First-principles data

GGA-PBEsol predicts that the (010) surface of Ge5Si in Imm2 (6.0 Å film, hydrogen-capped) has an IP of 4.67 eV.
PBE+D3 gives the (11-20) surface of 1H-CaAlSi in P-6m2 (4.2 Å film) (remark: doubtful: it includes the strain energy of another functional's geometry) a surface energy of 1.19 J m⁻².
rSCAN predicts that the (110) surface of CuGa2 in Fm-3m, No. 225 (slab thickness = 10.2 Å) (remark: doubtful: it includes the strain energy of another functional's geometry) has a surface energy of 1.01 J m⁻².
GGA-PBE gives Y2GeSiO7 in Cm a volume of 13.9 Å^3/atom.